Calculated properties

[r²SCAN-D4/SMD//B3LYP-D4] the aqueous cleavage of the Hf-N bond of HfF3-NH2 (a cluster model of the oxidised surface of a nitride of Hf) by HF with H3O⁺, 3 further explicit waters, etchant at 1 mol/L, its parts already together, a path on which the metal first binds the new group (remark: this method missed its lab check; the change with temperature is unreliable; the metal has fewer neighbors than in many solids, so may react far more easily than its film; the metal may hold too few waters; ωB97M-V's barriers on metals are below measured ones): log10 of the Eyring rate constant per bond (s⁻¹) at 80 °C and 1 M preassociated etchant = 6.1
[r²SCAN-D4/SMD//B3LYP-D4] 2HF-mediated cleavage of the Si–N bond in the SiO_xN_y cluster Si(OSiH3)2(NH2)–NHSiH3 in aqueous solution, 3 further explicit waters, etchant at 1 mol/L, its parts already together, associative path (remark: this method missed its lab check; the change with temperature is unreliable; probably overstates the barrier, as another protonated group would leave first; rough, as its top isn't a saddle; ωB97M-V's Si-N barriers are far below those from measured etch rates): log10 of the Eyring rate constant per bond (s⁻¹) at 80 °C and 1 M preassociated etchant = 9.2
[LC-ωPBE-D3(BJ)/SMD//B3LYP-D4] HF-mediated Ta–O bond scission in the Ta2O5 model cluster TaO(OH)2-OTaO(OH)2 in water, 2 further explicit waters, etchant at 1 mol/L, a path on which the metal first binds the new group (remark: this method missed its lab check; the change with temperature is unreliable; the vibrations don't confirm a saddle; the metal has fewer neighbors than in many solids, so may react far more easily than its film; the metal may hold too few waters; ωB97M-V's barriers on metals are below measured ones; forms with a further bridge, which can be much lower, were left out): log10 of the reaction rate per bond in 1/s from the Eyring equation at 80 °C with 1 M etchant = 2.8
[LC-ωPBE-D3(BJ)/SMD//B3LYP-D4] aqueous-phase reaction SiH(GeH3)2-OH + OH⁻ breaking the Si-O bond (cluster model of SiGe), 3 further explicit waters, etchant at 1 mol/L, associative path (remark: this method missed its lab check; the change with temperature is unreliable): log10 of the reaction rate per bond in 1/s from the Eyring equation at 80 °C with 1 M etchant = 3.9
[ωB97M-V/C-PCM//B3LYP-D4] aqueous cleavage of the Si-Cl bond of Si(SiH3)3-Cl (a cluster model of silicon after a halogen's etch) by water (helped by F⁻), 3 further explicit waters, etchant at 1 mol/L, direct path with no adduct (remark: this method missed its lab check; the change with temperature is unreliable; another of the molecules may react from a side branch more easily; rough, as its top isn't a saddle): log10 of the reaction rate per bond in 1/s from the Eyring equation at 80 °C with 1 M etchant = 6.0
[r²SCAN-D4/SMD//B3LYP-D4] aqueous Si-O scission with F⁻ as the etching species (Si(OSiH3)2F-OSiH3 cluster for SiO2), 3 further explicit waters, etchant at 1 mol/L, associative path (remark: this method missed its lab check; the change with temperature is unreliable; rough, as its top isn't a saddle): log10 of the reaction rate per bond in 1/s from the Eyring equation at 80 °C with 1 M etchant = 1.5
[PBE0-D3(BJ)/SMD//B3LYP-D4] Si–Si bond cleavage in the silicon cluster model SiH3-SiH3 by HF2⁻ in aqueous solution, 2 further explicit waters, etchant at 1 mol/L, associative path (remark: this method missed its lab check; the change with temperature is unreliable): log10 of the reaction rate per bond in 1/s from the Eyring equation at 80 °C with 1 M etchant = -3.4
[PBE0-D3(BJ)/SMD//B3LYP-D4] aqueous cleavage of the Si-H bond of SiH(CH3)2-H (a cluster model of hydrogen-rich SiC or SiCO) by HF, 3 further explicit waters, etchant at 1 mol/L, direct path with no adduct (remark: this method missed its lab check; the change with temperature is unreliable): log10 of the reaction rate per bond in 1/s from the Eyring equation at 80 °C with 1 M etchant = -4.0